First-principles data

- Pd2VAl (space group P4/mmm): r2SCAN mean spins with what they induce (V) 2.37 μB